Simulation summary

Rb₂TeO₂F₄ (space group I4/m); HSE; calculated maximum gap around the Fermi energy: 5.415 eV; calculated electronic gap between occupied and empty levels: 5.415 eV
(100) Zn₂Ag₂Ba surface (space group I4/mmm), d_slab = 4.7 Å; r2SCAN+SOC; vacuum work function: 3.16 eV
MnSi₂ (space group I4/mmm); HSE (remark: doubtful: it includes the strain energy of another functional's geometry); E_f: 0.15 eV atom⁻¹
Ga₃In₃S₂Te₄ (space group Cm), gallium-site zinc (Zn(Ga)) (site 2 of 3), 1 in every 9 substituted; HSE06+D3(BJ); calculated maximum gap around the Fermi energy: 1.292 eV; calculated electronic gap between occupied and empty levels: 0.000 eV
RuZr₆Te₂ (space group P31m), tellurium-site bromine (Br(Te)), 1 in every 6 substituted; r2SCAN+D3(BJ)-ATM; DOS within ~0.4 eV of EF: 0.735 states/eV per atom
Ba3Sb2P (space group P-62m), neutral P vacancy, 36-atom cell; r²SCAN (remark: doubtful: the moment doesn't fit the electron count, so bands are partly filled on this k-mesh); net spin magnetisation per cell: 0.750 μ_B; maximum local spin moment: 0.025 μ_B
Ga₃V₅ (space group I4̄m2); PET-OMAD-S (machine-learned potential); lowest Γ-point phonon frequency excluding acoustic modes (imaginary reported as negative): 110.7 1/cm
ScIn3S6 (space group P21/m), Sn substituting for Sc, 1 in 4; r²SCAN (remark: doubtful: the result may have an error that comes from the set-up or the analysis); mean distance between the dopant and its 8 nearest neighbours: 2.926 angstrom
RhNiSi4 (space group R-3m), (11-20) surface, 3.9 Å film; r2SCAN+rVV10; vacuum work function: 4.68 eV
Pd₉Hf₂Mg (space group P4/mmm); SCAN+rVV10; DOS within ~0.4 eV of EF: 0.530 states/eV per atom
TaFeMn₂O₆ (space group R3), neutral iron monovacancy (V(Fe)), 40 atoms/cell; GGA-PBEsol (remark: doubtful: the moment doesn't fit the electron count, so bands are partly filled on this k-mesh); net spin magnetisation per cell: 14.36 μ_B; maximum local spin moment: 4.023 μ_B
Pt₄HfSe₉Te (space group P3m1), neutral selenium monovacancy (V(Se)) (site 1 of 9), 45 atoms/cell; r2SCAN+D3(BJ); DOS within ~0.4 eV of EF: 0.216 states/eV per atom
(001) Al₂NiTi surface (space group Cmcm), d_slab = 6.2 Å; GGA-PBEsol; DOS within ~0.2 eV of EF: 1.158 states/eV per atom
Sc₄AsP₂S (space group Cmmm); WC; DOS within ~0.4 eV of EF: 0.255 states/eV per atom
PdPt₃CaB (space group P6/mmm), palladium-site gold (Au(Pd)), 1 in every 6 substituted; r2SCAN+SOC; substitution energy E_sub: -0.21 eV
beta-K2SO4-type Ba₂SiO₄, silicon-site vanadium, 1 in every 4 substituted; HSE; lattice parameter a: 7.539 angstrom; cell parameter along the b axis: 5.849 angstrom; c: 10.36 angstrom; mean distance between the dopant and its 4 nearest neighbours: 1.768 angstrom; change in average atomic volume: 1.896 %